- amorphous SiO$_{2}$ with a surface OH density of 4.1 nm⁻², band of the bend of OH bonded to Si (mixed with the motion of the slab's own bonds; Si-O stretch of OH bonded to Si; the 2nd highest in wavenumber of 3 such; one mode per cell) at the reacting site before the step O-H* + Si(nPr)(OMe)3 → O-Si(nPr)(OMe)2* + MeOH, A$_{cell}$ = 1.5 nm²: PBEsol (remark: not checked against measurements; one small patch, and a learned potential made the glass; less sure, as it couples to atoms that were held; rough, from few k-points) infrared intensity (per cell, summed over both in-plane directions) 200 km/mol
- β-Si3N4(0001) with 6.0 Cl and 6.0 NH per nm², band of the antisymmetric Si-N stretch of NH bonded to two Si (mixed with the bend of NH bonded to two Si; motion of the slab's own bonds; 9 modes per cell), 1.5 nm² cell: rev-vdW-DF2 (remark: not checked against measurements) infrared intensity (per cell, field normal to the surface) 11 km/mol
- H-terminated Ge(001)-(2×1), band of the antisymmetric stretch of H bonded to two Ge (one mode per cell) at the reacting site after the step H* + H* → H2(g) (with both atoms from the first of two neighbouring top atoms that aren't dimerised (GeH-H and GeH-H); each site atom also has an outer H), A$_{cell}$ = 2.6 nm²: rev-vdW-DF2 (remark: not checked against measurements; the product may have lower forms) infrared intensity (per cell, field normal to the surface) 0.0 km/mol
- otherwise H-covered Si(110), band of the antisymmetric stretch of H bonded to two Si (one mode per cell) at the reacting site after the step SiH2Cl* → SiH* + HCl(g) (at two bonded surface atoms (Si-SiH2Cl and Si-H)), 1.3 nm² cell: PBEsol (remark: not checked against measurements; the product may have lower forms; rough, from few k-points) infrared intensity (per cell, summed over both in-plane directions) 2200 km/mol
- hydroxylated (0001) surface of α-Al$_{2}$O$_{3}$ at a bridging OH coverage of 15.3 nm⁻², band of the bend of OH bonded to two Al (the higher in wavenumber of 2 such; one mode per cell) at the reacting site before the step O-H* + SiH3(NSi2H6) → O-SiH3* + disilazane, A$_{cell}$ = 1.4 nm²: PBEsol (remark: not checked against measurements; rough, from few k-points) infrared intensity (per cell, summed over both in-plane directions) 51 km/mol
- pristine Ru(0001), band of the skeletal bend at N bonded to two C and two Ru (mixed with the antisymmetric Ru-N stretch of N bonded to two C and two Ru; skeletal bend at Ru bonded to N and 9 Ru; the 2nd highest in wavenumber of 3 such; one mode per cell) at the reacting site before the step NMe2* + H* → HNMe2 (earlier: HNMe2 dissociates at a bond to H), A$_{cell}$ = 1.0 nm²: r²SCAN+rVV10 (remark: not checked against measurements) infrared intensity (per cell, field normal to the surface) 0.2 km/mol
- hydroxylated ($\bar{1}$11) surface of monoclinic HfO$_{2}$ with 2.3 terminal OH/nm² and 2.3 bridging OH/nm², band of the bend of OH bonded to two Hf (the higher in wavenumber of 2 such; 2 modes per cell) at the reacting site before the step O-H* + WF6 → O-WF5* + HF, A$_{cell}$ = 1.3 nm²: r²SCAN+rVV10 (remark: not checked against measurements) infrared intensity (per cell, field normal to the surface) 2.0 km/mol
- hydroxylated β-Ga$_{2}$O$_{3}$(010) (5.8 terminal OH/nm², 5.8 bridging OH/nm²), band of the bend of OH bonded to two Ga (the 6th highest in wavenumber of 6 such; 2 modes per cell), A$_{cell}$ = 1.4 nm²: rev-vdW-DF2 (remark: not checked against measurements) infrared intensity (per cell, field normal to the surface) 7.2 km/mol
- 4H-SiC(0001) slab with one OH adsorbed on every first-layer Si atom, band of the antisymmetric Si-O stretch of O bonded to two Si (one mode per cell) at the reacting site after the step O-H* + SiMe3(NMe2) → O-SiMe3* + HNMe2, A$_{cell}$ = 1.0 nm²: PBEsol (remark: not checked against measurements; an idealized termination; the product may have lower forms) infrared intensity (per cell, field normal to the surface) 280 km/mol
- bare Cu(111), band of the antisymmetric C-H stretch of CH3 bonded to C (the higher in wavenumber of 2 such; one mode per cell) at the reacting site after the step EtSH → SEt* + H* (EtSH dissociates at a bond to H), 0.9 nm² cell: r²SCAN+rVV10 (remark: not checked against measurements; the product may have lower forms) infrared intensity (per cell, field normal to the surface) 2.1 km/mol
- Si0.5Ge0.5(100)-(2×1), with one H on each dimer atom, band of the Ge-H stretch of GeH bonded to three Si (mixed with the Ge-H stretch of GeH bonded to Ge and two Si; one mode per cell), 1.2 nm² cell: PBEsol (remark: not checked against measurements; one random arrangement of the alloy) infrared intensity (per cell, field normal to the surface) 44 km/mol
- hydroxylated monoclinic ZrO$_{2}$($\bar{1}$11) slab carrying 4.5 bridging OH groups per square nanometer, band of the skeletal bend at Zr bonded to Cl and six O (mixed with the Hf-O stretch of O bonded to Hf and two Zr; bend of OH bonded to Hf and Zr; one mode per cell) at the reacting site after the step O-H* + HfCl4 → O-HfCl3* + HCl, A$_{cell}$ = 1.3 nm²: PBEsol (remark: not checked against measurements; the product may have lower forms) infrared intensity (per cell, field normal to the surface) 100 km/mol
- (10$\bar{1}$0) face of GaN whose topmost Ga atoms each carry one NH$_{2}$ and whose topmost N atoms each carry one H, band of the antisymmetric Ga-N stretch of NH bonded to three Ga (mixed with the skeletal bend at NH bonded to three Ga; skeletal bend at Ga bonded to four N; 11 modes per cell), A$_{cell}$ = 1.0 nm²: r²SCAN+rVV10 (remark: not checked against measurements; less sure, as it couples to atoms that were held) infrared intensity (per cell, field normal to the surface) 3.3 km/mol
- AlN(10-10), with one F on each top Al and one H on each top N, band of the bend of NH bonded to three Al (12 modes per cell), A$_{cell}$ = 0.9 nm²: PBEsol (remark: not checked against measurements) infrared intensity (per cell, field normal to the surface) 30 km/mol
- amorphous InGaZnO$_{4}$ with a surface OH density of 6.9 nm⁻², band of the O-H stretch of hydrogen-bonded OH bonded to In and Zn (one mode per cell), A$_{cell}$ = 1.2 nm²: r²SCAN+rVV10 (remark: not checked against measurements; one small patch, and a learned potential made the glass) infrared intensity (per cell, field normal to the surface) 7.8 km/mol
- (0001) facet of hexagonal wurtzite ZnO hydroxylated to 5.6 bridging OH sites per nm², band of the Si-O stretch of O bonded to Si and two Zn (one mode per cell) at the reacting site after the step O-H* + SiMe3(NMe2) → O-SiMe3* + HNMe2, A$_{cell}$ = 1.1 nm²: r²SCAN+rVV10 (remark: not checked against measurements; the slab has an unscreened polarization field; the product may have lower forms) infrared intensity (per cell, field normal to the surface) 160 km/mol